Calculated properties

RuOBr3⁻(g) → RuBr3⁻(g) + O(g) by ωB97M-V//ωB97X-D3(BJ) (remark: not checked against measurements; unsure, as CCSD(T) disagrees) -> dissociation energy D_0 4.10 eV
alpha-Al2O3 (space group R-3c), C on O's site next to interstitial H, charge +3, atom: Al with 5 O at 1.79 to 1.92 Å and 1 H at 1.82 Å, 1.8 Å from the defect by r²SCAN ΔSCF (remark: such values missed their lab check, which had only other elements) -> Al 2p core-level binding energy shift from the defect-free crystal 1.48 eV, Al 2p initial-state CLS vs. defect-free bulk 1.56 eV, final-state term of the Al 2p CLS (referenced to the defect-free bulk) -0.08 eV